[r2SCAN] underdense amorphous InGaZnO4 of density 5.24 g/cm³, In atom (with a share of the trapped electrons; neighbours O at 2.15, 2.16, 2.21, 2.34 and 2.50 Å; nearest metal In at 3.04 Å; 3.4 Å from the defect) at an O vacancy holding one H (charge -1; as H on metal; the missing O was bonded to 1 In, 1 Ga and 1 Zn; nearest metals Ga at 1.8 Å, Zn at 2.1 Å, In at 2.3 Å, Zn at 2.9 Å and Zn at 3.2 Å) (remark: a learned potential made the glass; it may ionize in a larger cell; metals trap two of the electrons, and in HSE06 such forms are almost never as stable as charge +1): ns(defect) − ns(no defect) within the same atom's sphere = 0.07
[r2SCAN] In-Ga-Zn oxide (amorphous, 2:1:1 metal atomic ratio), Ga atom (with a share of the trapped electrons; neighbours O at 1.84, 1.89 and 1.95 Å; nearest metal Zn at 2.37 Å; 2.61 Å from the defect) at an O vacancy holding one H (charge -1; as H on metal; the missing O was bonded to 3 In and 1 Ga; nearest metals In at 1.8 Å, In at 2.4 Å, Ga at 2.6 Å, In at 3.5 Å and In at 3.6 Å) (remark: a learned potential made the glass; it may ionize in a larger cell; metals trap two of the electrons, and in HSE06 such forms are almost never as stable as charge +1; includes a lasting rearrangement of the glass): ns(defect) − ns(no defect) within the same atom's sphere = 0.10
[r2SCAN] amorphous In-Ga-Zn oxide (In:Ga:Zn = 1:2:1), In atom (with a share of the trapped electrons; neighbours O at 2.17, 2.22, 2.35 and 2.37 Å; nearest metal Ga at 2.65 Å; 4.55 Å from the defect) at interstitial H (charge -1; as a hydroxyl; nearest metals Ga at 2.3 Å, Zn at 2.3 Å, In at 2.6 Å, Ga at 2.8 Å and Ga at 3.0 Å) (remark: a learned potential made the glass; it may ionize in a larger cell; metals trap two of the electrons, and in HSE06 such forms are almost never as stable as charge +1): ns(defect) − ns(no defect) within the same atom's sphere = 0.27
[r2SCAN] amorphous In2O3, In atom (with a share of the trapped electrons; neighbours O at 2.12, 2.17, 2.23 and 2.30 Å; nearest metal In at 3.02 Å; 2.59 Å from the defect) at interstitial H (charge -1; as a hydroxyl; nearest metals In at 2.6 Å, In at 2.7 Å, In at 2.7 Å, In at 2.8 Å and In at 2.9 Å) (remark: a learned potential made the glass; it may ionize in a larger cell; metals trap two of the electrons, and in HSE06 such forms are almost never as stable as charge +1): ns(defect) − ns(no defect) within the same atom's sphere = 0.13